compound & symmetry & case & theory & remark & result \\
\hline
Ge11C & Cm & - & DFT (PBEsol) & - & density of electronic states g(E) within roughly 0.4 eV on either side of the Fermi level 0.120 states/eV per atom \\
CN2Zr3 & C2/m & - & optB88-vdW & - & density of electronic states g(E) within roughly 0.4 eV on either side of the Fermi level 0.283 states/eV per atom \\
La2Pd2SnZn & Pc & +1.2% biaxial strain in the (100) plane & DFT (PBEsol) & - & density of electronic states g(E) within roughly 0.4 eV on either side of the Fermi level 0.686 states/eV per atom; E(ε) − E(0) 0.474 meV per atom; half-trace of the in-plane stress tensor (compression negative) 0.101 GPa \\
Co7Ge6Ti4 & Im-3m & at 4 GPa & DFT (PBE) & doubtful & density of electronic states g(E) within roughly 0.4 eV on either side of the Fermi level 0.590 states/eV per atom \\
MoS8TiZr2 & P2/m & -1% uniaxial strain along [100] & rev-vdW-DF2 & - & density of electronic states g(E) within roughly 0.4 eV on either side of the Fermi level 0.398 states/eV per atom; E(ε) − E(0) 0.918 meV per atom; applied uniaxial stress (σ > 0 for tension) -1.381 GPa \\
Mo2O12ReW & I4mm & - & DFT (PBE) & - & density of electronic states g(E) within roughly 0.4 eV on either side of the Fermi level 0.140 states/eV per atom \\
C5Hf8 & R-3m & - & DFT (PBEsol) & - & density of electronic states g(E) within roughly 0.4 eV on either side of the Fermi level 0.395 states/eV per atom \\
ordered W0.25Mo0.75N & P63mc & +2% biaxial strain in the (0001) plane, other dimensions held & r2SCAN meta-GGA & - & density of electronic states g(E) within roughly 0.4 eV on either side of the Fermi level 0.368 states/eV per atom; half-trace of the in-plane stress tensor (compression negative) 13.55 GPa \\
C5Mo6 & C2/m & - & DFT-LDA & - & density of electronic states g(E) within roughly 0.4 eV on either side of the Fermi level 0.570 states/eV per atom \\
Nb2O8TaW & P-1 & -2% uniaxial strain along [010] & DFT (PBEsol) & - & density of electronic states g(E) within roughly 0.4 eV on either side of the Fermi level 0.419 states/eV per atom; E(ε) − E(0) 4.378 meV per atom; applied uniaxial stress (σ > 0 for tension) -6.405 GPa \\
MgO4V2 & I41/amd & - & r2SCAN meta-GGA & - & density of electronic states g(E) within roughly 0.4 eV on either side of the Fermi level 0.453 states/eV per atom \\
MoNbP3Ta & Amm2 & +2% uniaxial strain along [100], other dimensions held & r2SCAN meta-GGA & - & density of electronic states g(E) within roughly 0.4 eV on either side of the Fermi level 0.358 states/eV per atom; E(ε) − E(0) 8.019 meV per atom; applied uniaxial stress (σ > 0 for tension) 8.305 GPa \\